Computed values

DFT (r2SCAN) run on YHf4Ru5 in P4/mmm finished: Y 4d projected DOS at the Fermi level (states/eV per Y atom) = 0.21, Hf 5d projected DOS at the Fermi level (states/eV per Hf atom) = 0.14, Ru 4d projected DOS at the Fermi level (states/eV per Ru atom) = 0.17
DFT (r2SCAN) run on La2Ni4In3 in Cmce finished: La 5d projected DOS at the Fermi level (states/eV per La atom) = 0.58, La 4f projected DOS at the Fermi level (states/eV per La atom) = 0.069, Ni 3d projected DOS at the Fermi level (states/eV per Ni atom) = 0.57, In 5s projected DOS at the Fermi level (states/eV per In atom) = 0.040, In 5p projected DOS at the Fermi level (states/eV per In atom) = 0.50
DFT (r2SCAN) run on ordered Zr0.8Ti0.2Rh in P4/mmm finished: Zr 4d projected DOS at the Fermi level (states/eV per Zr atom) = 1.29, Ti 3d projected DOS at the Fermi level (states/eV per Ti atom) = 1.24, Rh 4d projected DOS at the Fermi level (states/eV per Rh atom) = 0.71
DFT (r2SCAN) run on Ca2MgPd3Al4 in P-4m2 finished: Ca 3d projected DOS at the Fermi level (states/eV per Ca atom) = 0.47, Pd 4d projected DOS at the Fermi level (states/eV per Pd atom) = 0.21, Al 3p projected DOS at the Fermi level (states/eV per Al atom) = 0.66
DFT (r2SCAN) run on Ru3IrO8 in Immm finished: Ru 4d projected DOS at the Fermi level (states/eV per Ru atom) = 0.78, Ir 5d projected DOS at the Fermi level (states/eV per Ir atom) = 0.61, O 2p projected DOS at the Fermi level (states/eV per O atom) = 0.20
DFT (r2SCAN) run on La2NiAl7 in I41md finished: La 5d projected DOS at the Fermi level (states/eV per La atom) = 0.31, La 4f projected DOS at the Fermi level (states/eV per La atom) = 0.060, Ni 3d projected DOS at the Fermi level (states/eV per Ni atom) = 0.18, Al 3p projected DOS at the Fermi level (states/eV per Al atom) = 0.12
DFT (r2SCAN) run on Th2PbC in R-3m finished: Th 6d projected DOS at the Fermi level (states/eV per Th atom) = 0.48, Th 5f projected DOS at the Fermi level (states/eV per Th atom) = 0.23, Pb 6s projected DOS at the Fermi level (states/eV per Pb atom) = 0.013, Pb 6p projected DOS at the Fermi level (states/eV per Pb atom) = 0.40, C 2p projected DOS at the Fermi level (states/eV per C atom) = 0.066
DFT (r2SCAN) run on La2RhPd3Sn4 in P-4m2 finished: La 5d projected DOS at the Fermi level (states/eV per La atom) = 0.82, La 4f projected DOS at the Fermi level (states/eV per La atom) = 0.088, Rh 4d projected DOS at the Fermi level (states/eV per Rh atom) = 1.06, Pd 4d projected DOS at the Fermi level (states/eV per Pd atom) = 0.26, Sn 5s projected DOS at the Fermi level (states/eV per Sn atom) = 0.047, Sn 5p projected DOS at the Fermi level (states/eV per Sn atom) = 0.44
r2SCAN+rVV10 run on LiSc3I8 in R-3m finished: Sc 3d projected DOS at the Fermi level (states/eV per Sc atom) = 0.91, I 5p projected DOS at the Fermi level (states/eV per I atom) = 0.035
DFT (r2SCAN) run on ordered YGa0.75Al0.25 in Pmm2 finished: Y 4d projected DOS at the Fermi level (states/eV per Y atom) = 0.80, Ga 4s projected DOS at the Fermi level (states/eV per Ga atom) = 0.007, Ga 4p projected DOS at the Fermi level (states/eV per Ga atom) = 0.26, Al 3p projected DOS at the Fermi level (states/eV per Al atom) = 0.31
DFT (r2SCAN) run on CaCl3F12 in R3c finished: Ca 3d projected DOS at the Fermi level (states/eV per Ca atom) = 0.031, Cl 3p projected DOS at the Fermi level (states/eV per Cl atom) = 1.84, F 2p projected DOS at the Fermi level (states/eV per F atom) = 0.54
DFT (r2SCAN) run on Y4SiAsS2 in P2/m finished: Y 4d projected DOS at the Fermi level (states/eV per Y atom) = 0.33, Si 3p projected DOS at the Fermi level (states/eV per Si atom) = 0.11, As 4s projected DOS at the Fermi level (states/eV per As atom) = 0.002, As 4p projected DOS at the Fermi level (states/eV per As atom) = 0.064, S 3p projected DOS at the Fermi level (states/eV per S atom) = 0.047
DFT (r2SCAN) run on CoMnCr2Se6 in R3 finished: Co 3d projected DOS at the Fermi level (states/eV per Co atom) = 0.39, Mn 3d projected DOS at the Fermi level (states/eV per Mn atom) = 0.31, Cr 3d projected DOS at the Fermi level (states/eV per Cr atom) = 0.22, Se 4p projected DOS at the Fermi level (states/eV per Se atom) = 0.31
r2SCAN+rVV10 run on Ag2Te3 in R-3m finished: Ag 4d projected DOS at the Fermi level (states/eV per Ag atom) = 0.12, Te 5s projected DOS at the Fermi level (states/eV per Te atom) = 0.017, Te 5p projected DOS at the Fermi level (states/eV per Te atom) = 0.71
DFT (r2SCAN) run on AmTa4O11 in P6322 finished: Am 6d projected DOS at the Fermi level (states/eV per Am atom) = 0.043, Am 5f projected DOS at the Fermi level (states/eV per Am atom) = 3.16, Ta 5d projected DOS at the Fermi level (states/eV per Ta atom) = 0.52, O 2p projected DOS at the Fermi level (states/eV per O atom) = 0.035
DFT (r2SCAN) run on Ti3Ge in Cmcm finished: Ti 3d projected DOS at the Fermi level (states/eV per Ti atom) = 0.57, Ge 4s projected DOS at the Fermi level (states/eV per Ge atom) = 0.004, Ge 4p projected DOS at the Fermi level (states/eV per Ge atom) = 0.072